Computed values

When Mg5Cu4 (C2/m, No. 12) is calculated with r2SCAN meta-GGA, the shortest Cu–Cu bond length is 2.44 Å and the distance between the nearest magnesium and copper atoms is 2.65 Å. When HfTa2Nb2 (R-3m, No. 166) is calculated with r2SCAN meta-GGA, the shortest Nb–Nb bond length is 2.68 Å, the distance between the nearest tantalum and niobium atoms is 2.85 Å and the distance between the nearest hafnium and niobium atoms is 2.94 Å. We ran r²SCAN+rVV10 on C12H13ClN2OS (P-1, No. 2) and found that its distance between the nearest carbon and chlorine atoms is 1.74 Å. When BaSrAu2P2 (P-3m1) is calculated with r2SCAN meta-GGA, the distance between the nearest gold and phosphorus atoms is 2.53 Å, the distance between the nearest strontium and gold atoms is 3.28 Å and the distance between the nearest barium and phosphorus atoms is 3.41 Å. When DyHoGeCl2 (P3m1) is calculated with r²SCAN+rVV10, the distance between the nearest holmium and chlorine atoms is 2.79 Å, the distance between the nearest dysprosium and chlorine atoms is 2.80 Å and the distance between the nearest holmium and germanium atoms is 2.82 Å. We ran r²SCAN+rVV10 on IrSeBr (P3m1, No. 156) and found that its distance between the nearest iridium and selenium atoms is 2.43 Å and its distance between the nearest iridium and bromine atoms is 2.63 Å. When CeIn3 (Pm-3m, No. 221) is calculated with r2SCAN meta-GGA, the distance between the nearest cerium and indium atoms is 3.32 Å. When BaSrPt10 (Pmmm, No. 47) is calculated with r2SCAN meta-GGA, the shortest Pt–Pt bond length is 2.67 Å, the distance between the nearest strontium and platinum atoms is 3.15 Å and the distance between the nearest barium and platinum atoms is 3.20 Å. We ran r2SCAN meta-GGA on RhPtSb4 (P2_1/c, No. 14) and found that its distance between the nearest rhodium and antimony atoms is 2.64 Å and its distance between the nearest platinum and antimony atoms is 2.70 Å. When TaAgAu4 (P4/mmm) is calculated with r2SCAN meta-GGA, the distance between the nearest tantalum and gold atoms is 2.85 Å and the distance between the nearest silver and gold atoms is 2.90 Å. When V5GaB2 (I4/mcm, No. 140) is calculated with r2SCAN meta-GGA, the shortest B–B bond length is 1.90 Å, the distance between the nearest vanadium and boron atoms is 2.22 Å and the distance between the nearest vanadium and gallium atoms is 2.50 Å. We ran r2SCAN meta-GGA on SrPdAs2 (Cmcm, No. 63) and found that its distance between the nearest palladium and arsenic atoms is 2.52 Å and its distance between the nearest strontium and arsenic atoms is 3.28 Å. When Cs2Cu(SeO4)2 (P-1, No. 2) is calculated with r2SCAN meta-GGA, the distance between the nearest selenium and oxygen atoms is 1.62 Å, the distance between the nearest copper and oxygen atoms is 1.93 Å and the distance between the nearest cesium and oxygen atoms is 2.99 Å. When SrLaAgSe3 (P21/m) is calculated with r²SCAN+rVV10, the distance between the nearest silver and selenium atoms is 2.64 Å, the distance between the nearest lanthanum and selenium atoms is 2.97 Å and the distance between the nearest strontium and selenium atoms is 3.14 Å. We ran r²SCAN+rVV10 on C6H6OS4 (Cc) and found that its distance between the nearest carbon and hydrogen atoms is 1.09 Å, its distance between the nearest carbon and oxygen atoms is 1.21 Å, its shortest C–C bond length is 1.36 Å and its distance between the nearest carbon and sulfur atoms is 1.74 Å. We ran r²SCAN+rVV10 on RbTlGeOSeS (C2/m) and found that its distance between the nearest germanium and oxygen atoms is 1.84 Å, its distance between the nearest germanium and sulfur atoms is 2.17 Å, its distance between the nearest germanium and selenium atoms is 2.29 Å, its distance between the nearest thallium and sulfur atoms is 2.88 Å and its distance between the nearest rubidium and oxygen atoms is 3.05 Å.